First-principles data

amorphous SrTiO3 network, reaction Ti-O + H2 → Ti-H + H-O of one molecule with one Ti-O bond, Ti–O scission at a site chosen as representative, 1.74 Å bond, target Ti bound to 5 O, leaving-group O shared by 1 Ti and 3 Sr at 111°, 127° and 142° to the cleaved bond by r2SCAN+rVV10 (remark: this method missed its lab check on reaction energies; a learned potential made the glass; other bonds change too; the search is unsure in glasses with a metal; reducing the cations instead may be far more favourable; the attacked bond doesn't fully break) => reaction energy relative to the gas-phase molecule and the pristine glass (negative = exothermic) 0.74 eV
monolayer of MoS2, then modified (S replaced by 2 O: 2.9 per nm²), recoil ejection of SO from the surface, kick along the outward normal to the group SO as a whole, which has 2 S-O bonds to the surface and whose S lies 0.87 Å below the highest atom, 1.40 nm² cell at 0 K by HSE06 on r2SCAN geometries (remark: not checked against measurements) => energy to remove a neutral SO fragment to infinity without any relaxation 4.20 eV
Al2Sc (space group Fd-3m, no. 227), freestanding 0.5-nm-thick (100)-oriented thin film, 5 atomic planes, top and bottom surfaces terminated by aluminum by RPBE on rescaled r2SCAN geometries (remark: not checked against measurements) => energy ΔE above the bulk crystal at T = 0 K with Al metal as the reservoir for atoms in excess of stoichiometry 0.515 eV atom⁻¹, nominal-area surface energy γ (0 K, excess atoms at the chemical potential of bulk Al metal) 1.13 J m-2
HfZrO4 (hafnium zirconate) (space group Pc, no. 7), F-for-O substitution next to a Sc-for-Hf substitution, chemically ordered alloy, most stable configuration at every charge state by HSE06 hybrid DFT (remark: the supercell may bias an open shell's anisotropy; not checked against measurements) => change in formation energy per unit tensile biaxial strain in the (001) plane for charge state -1 with the Fermi level at the valence band maximum -33 meV/%, dE^f/dε under [100] uniaxial tension, charge state -1, EF = EV 27 meV/%
Si(111) bearing one H per top Si atom, following adsorption of 10.4 H per nm², reaction 1/2 H2(g) → H(surface), cell area 1.15 nm² by HSE06//r2SCAN+rVV10 (remark: r2SCAN+rVV10 missed its lab check on metals; a rebuilt layer, which a real surface needn't reach) => mean energy change of the reaction on going from 6.9 nm⁻² to this coverage -0.05 eV
amorphous Si3N4 with 4.3 NH2/nm² and 4.3 NH/nm², band of the antisymmetric Si-C stretch of CH3 bonded to Si (mixed with the antisymmetric Si-N stretch of N bonded to three Si; the higher in wavenumber of 2 such; one mode per cell) at the reacting site after the step N-H* + SiMe3(NMe2) → N-SiMe3* + HNMe2, simulation cell of 1.2 nm² by rev-vdW-DF2 (remark: not checked against measurements; one small patch, and a learned potential made the glass; the product may have lower forms; less sure, as it couples to atoms that were held) => integrated IR absorption intensity per cell, polarised along the surface normal 0.5 km/mol
gaseous COBr2, name: carbonyl bromide by binary-encounter-Bethe (BEB) theory on G0W0 levels//ωB97X-D3(BJ) (remark: not checked against measurements) => k_ion (Maxwellian electrons, kBT = 2 eV) 2.3e-16 m³/s, k_ion (Maxwellian electrons, kBT = 3 eV) 2.1e-15 m³/s, k_ion (Maxwellian electrons, kBT = 5 eV) 1.5e-14 m³/s, k_ion (Maxwellian electrons, kBT = 10 eV) 7.7e-14 m³/s
slab of GaN with SiO2-covered polar faces, Si atom (bonded to 1 H at 1.48 Å and 3 O at 1.62 to 1.63 Å; 2.6 Å from the defect's centre; 2.3 Å into the amorphous SiO2 from the interface at the Ga face (0001) of GaN) at an O vacancy (charge +2; 2.5 Å into the amorphous SiO2 from the interface at the Ga face (0001) of GaN) in a stack by HSE06 ΔSCF (remark: atoms' shifts narrowly missed their lab check; one small model of the interface; a bond of the stack has broken; this charge may be bound only by the small cell; the frozen core made Si's shifts 12% too large in test molecules) => Si 2p binding energy shift relative to the average inside the defect-free amorphous SiO2 -0.23 eV
amorphous In-Ga-Zn oxide (In:Ga:Zn = 1:1:4), Ga atom (with a share of the trapped electrons; neighbours O at 1.89, 1.91 and 1.94 Å; nearest metal Zn at 2.56 Å; 1.51 Å from the defect) at an O vacancy with one H 2.1 Å away (charge -1; as H on metal; the missing O was bonded to 1 Ga and 2 Zn; the metals nearest to the vacant site are Ga at 1.5 Å, Zn at 1.6 Å, Zn at 1.9 Å, Ga at 3.3 Å and Zn at 3.4 Å) by r2SCAN meta-GGA (remark: not checked against measurements; a learned potential made the glass; it may ionize in a larger cell; metals trap two of the electrons, and in HSE06 such forms are almost never as stable as charge +1; without the cell's charged background, about 0.2 eV higher per unit of positive charge; with the core hole its sign may differ) => initial-state Ga 1s core-level binding energy shift relative to the Ga average in the defect-free film 0.26 eV, Ga 1s binding energy shift in the initial-state approximation, relative to the same atom without the defect 0.19 eV
inward migration of H at the (0001) surface of ferromagnetic Co, surface → subsurface (0–2.15 Å) step for the most weakly bound of 14.7 H nm⁻² (7/cell), between the most stable sites of each, other adatoms on the surface, no tunneling by BEEF-vdW + harmonic transition-state theory on rescaled rev-vdW-DF2 geometries and vibrations (remark: not checked against measurements; the saddle leads to a state with another adatom moved) => log₁₀ k (T = 200 °C, k in s⁻¹) 4.8, log₁₀ k (T = 300 °C, k in s⁻¹) 6.3, log₁₀ k (T = 400 °C, k in s⁻¹) 7.3
amorphous gallium zinc oxide with an atomic Ga:Zn ratio of 1:1, Ga atom (bonded to 4 O; 3.85 Å from the defect) at interstitial H (charge -1; as a hydroxyl; nearest metals Zn at 2.5 Å, Zn at 2.6 Å, Zn at 3.0 Å, Ga at 3.0 Å and Zn at 3.2 Å) by r2SCAN meta-GGA (remark: such values missed their lab check; a learned potential made the glass; metals trap two of the electrons) => ⁷¹Ga NMR quadrupolar coupling parameter C_Q 6.4 MHz, η (EFG) 0.81
Ge(100) 2×1 with each dimer SH-capped on one atom and H-capped on the other, the SH-capped atoms all on the same side of the row, etch step (*Ge)2(*GeH)Ge(SH) + H2O(g) → (*Ge)2(*GeH)Ge(OH) + H2S(g) (H2O replacing SH), site Ge coordinated initially by S (2.26 Å) plus Ge (2.45, 2.46, 2.50 Å), 1.28 nm² surface cell by RPBE//r2SCAN+rVV10 (remark: r2SCAN+rVV10 missed its lab check on barriers) => activation barrier relative to the adsorbed state 1.36 eV, energy of the TS referenced to the separated reactants 1.30 eV, reverse reaction barrier with the products still adsorbed 0.67 eV
amorphous In-Zn oxide (In:Zn = 2:1), O atom (bonded to 3 In; to 4 In without the defect; 2.43 Å from the defect) at an O vacancy holding one H (charge +1; as H on metal; the missing O was bonded to 4 In; nearest metals In at 2.1 Å, In at 2.2 Å, In at 2.4 Å, In at 2.8 Å and Zn at 3.7 Å) by r2SCAN meta-GGA (remark: such values missed their lab check; a learned potential made the glass; the structure isn't a minimum in HSE06) => C_Q(¹⁷O) 5.12 MHz, η (EFG) 0.48
amorphous HfO2 on amorphous InGaZn4O7, O atom (bonded to 2 Zn at 1.95 to 1.97 Å and 1 Hf at 2.06 Å; 3.1 Å from the defect's centre; 0.5 Å into the amorphous InGaZn4O7 from the interface) at an O vacancy (charge 0; 2.7 Å into the amorphous InGaZn4O7 from the interface) in a stack by HSE06 hybrid DFT (remark: one small model of the interface) => IAO partial charge on O in the ground state -1.17 e
AlN (aluminium nitride), Hf-for-Al substitution next to a Zn-for-Al substitution, charge state 0 by r2SCAN meta-GGA (remark: such values missed their lab check, which had only other elements) => initial-state ΔEB(Al 2p), defective minus perfect crystal, for a single atom 3.9 Å from the defect centre (lower signed value of 2 site types there) -0.20 eV, initial-state ΔEB(Al 2p) w.r.t. perfect crystal (one atom at r = 3.9 Å from defect center, higher-valued of 2 site types at this r) 0.16 eV, initial-state EB(defective) − EB(pristine) for Al 2p, averaged over 2 atoms 4.1 Å from the defect center -0.24 eV, initial-state EB(defective) − EB(pristine) for Al 2p, averaged over 2 atoms 4.4 Å from the defect center -0.24 eV, ΔEB(Al 2p) w.r.t. perfect bulk (initial-state approx., 1 atom, 6.3 Å from defect center) 0.26 eV
amorphous SiO2 on amorphous InGaZnO4 (model 2), added Cl atom (bonded to 2 Ga at 2.26 to 2.48 Å with an angle of 120°; 6.4 Å into the amorphous InGaZnO4 from the interface) at an O vacancy with added Cl (charge +1; 6.4 Å into the amorphous InGaZnO4 from the interface) in a stack by r2SCAN ΔSCF on HSE06 geometries (remark: atoms' shifts narrowly missed their lab check; one small model of the interface; includes a wider rearrangement of the stack) => Cl 2p3/2 photoelectron binding energy Eb (from the a-InGaZnO4 valence-band top, scale anchored to one experimental line) 198.17 eV
CH3C(C)NH2 adsorbed on Co/Si-terminated CoSi2(110) by rev-vdW-DF2 => shortest C–Si bond length between adsorbate and surface 1.85 angstrom, longest C-C bond length in the adsorbate 1.50 angstrom, C–H bond distance in the adsorbate 1.10 angstrom, C–N bond distance in the adsorbate 1.36 angstrom, longest N–H bond in the adsorbed species 1.02 angstrom
GaN (gallium(III) nitride), Al-for-Ga substitution next to a Si-for-Ga substitution, charge state +1 by r2SCAN meta-GGA => atoms-in-molecules (AIM) charge of one nitrogen atom 3.3 Å from the defect's center -1.80 e, atoms-in-molecules (AIM) charge of one gallium atom 3.5 Å from the defect's center 1.62 e, Ga Bader charge averaged over 2 atoms located 4.2 Å from the center of the defect 1.62 e
stibnite antimony(III) sulfide (space group Pnma, no. 62), Ba-for-Sb substitution, substitutional on Wyckoff site 4c, surrounded by 6 sulfur atoms at a mean 2.84 Å, atoms taken from and returned to the pure elements by r2SCAN+rVV10 with HSE06 band edges (remark: not checked against measurements) => E_form (EF at midgap) -4.16 eV, stable charge state q at midgap EF -1 e
bimolecular gas-phase abstraction step Cl + Sn(CH3)4 → Sn(CH2)(CH3)3 + HCl by transition-state theory with Eckart tunneling on PW6B95-D3(BJ)//ωB97X-D3(BJ) => log10 of the high-pressure-limit rate constant (cm³ molecule⁻¹ s⁻¹) at 100 °C -9.4, log10 of the high-pressure-limit rate constant (cm³ molecule⁻¹ s⁻¹) at 200 °C -9.4, log10 of the high-pressure-limit rate constant (cm³ molecule⁻¹ s⁻¹) at 300 °C -9.5, log10 of the high-pressure-limit rate constant (cm³ molecule⁻¹ s⁻¹) at 400 °C -9.6
Sn replacing Ga, plus added H, near the interface of an amorphous HfO2 layer on amorphous InGaZnO4, at a depth of 1.2 Å in amorphous InGaZnO4 from interface 1 by HSE06 hybrid DFT (remark: one site in one model; this method missed its lab check) => isotropic 119Sn hyperfine parameter at the most spin-polarized atom in charge state +1 -12435.2 MHz
amorphous 2:1:3 indium-gallium-zinc oxide, O atom (bonded to 2 In and 2 Zn at 1.98 to 2.23 Å), quenched, defect-free, sample ID 3 by r2SCAN meta-GGA (remark: such values missed their lab check; a learned potential made the glass) => C_Q(¹⁷O) -2.54 MHz, η (EFG) 0.13
hydroxylated (001) surface of monoclinic HfO2 with 7.6 bridging OH groups per nm², band of the Hf-Cl stretch of Cl bonded to Hf (mixed with the Hf-O stretch of OH bonded to two Hf; one mode per cell) at the reacting site before the step O-H* + (O)2HfCl2* → (O)3HfCl* + HCl (earlier: HfCl4 binds at O-H and loses Cl as HCl, then the grafted group loses Cl as HCl to another O-H; one surface proton had also moved), simulation cell of 1.1 nm² by r2SCAN+rVV10 (remark: not checked against measurements; less sure, as it couples to atoms that were held) => integrated IR absorption intensity per cell, polarised along the surface normal 14 km/mol
reaction Al(CH3CH(CH2)CH3)(hfac)* → Al(CH3CH(CH2)CH3)* + hfac* on Al/Cu-terminated η2-CuAl(001) (axes b < c < a), hfac: hexafluoroacetylacetonate by r2SCAN+rVV10//rev-vdW-DF2 (remark: this method puts whole depositions too far uphill) => ΔE_rxn (species adsorbed separately) 1.61 eV